{"formula": "monoclinic CoCu5(001) surface", "sg": "P2/m", "case": "d_slab = 18.5 Å", "xc": "DFT (PBEsol)", "net spin moment [μB/atom]": 0.23}
{"formula": "CsCl-type iron monoaluminide(110) surface", "case": "d_slab = 6.1 Å", "xc": "PBE+rVV10L", "net spin moment [μB/atom]": 0.85}
{"formula": "CoFe", "case": "(010) film, about 12 Å thick ({110} on the underlying cubic axes), with Mo for the outermost Fe", "xc": "DFT (PBE)", "net spin moment [μB/atom]": 1.46}
{"formula": "bcc elemental iron(001) surface", "sg": "Im-3m", "case": "d_slab = 9.9 Å", "xc": "r2SCAN meta-GGA", "net spin moment [μB/atom]": 2.79}
{"formula": "AgCrTe2", "sg": "R3m", "case": "(11-20) surface, 8.2 Å film", "xc": "r2SCAN meta-GGA", "net spin moment [μB/atom]": 0.75}
{"formula": "monoclinic VCrP2Se8", "sg": "C2", "xc": "DFT-LDA", "net spin moment [μB/atom]": 0.40}
{"formula": "TiWNi2", "sg": "P4/mmm", "case": "(110) surface, 5.6 Å film", "xc": "r²SCAN+rVV10", "net spin moment [μB/atom]": 0.20}
{"formula": "orthorhombic CsCuCl2Br", "sg": "Cmcm", "xc": "r2SCAN meta-GGA", "net spin moment [μB/atom]": 0.20}
{"formula": "FeB (iron monoboride)", "case": "(001) slab, thickness ~8 Å, Mn replacing the outermost Fe atoms", "xc": "revPBE", "net spin moment [μB/atom]": 0.91}
{"formula": "MgZnO2", "case": "(11-20) slab, ~8 Å slab cut parallel to {110} of the cubic parent structure, with Ni occupying the outermost Mg sites", "xc": "DFT (PBEsol)", "net spin moment [μB/atom]": 0.20}
{"formula": "monoclinic PdNi4(100) surface", "sg": "C2/m", "case": "d_slab = 10.8 Å", "xc": "DFT (PBEsol)", "net spin moment [μB/atom]": 0.61}
{"formula": "L12 Fe3Ga(111) surface", "sg": "Pm-3m", "case": "d_slab = 8.3 Å", "xc": "r²SCAN+rVV10", "net spin moment [μB/atom]": 1.90}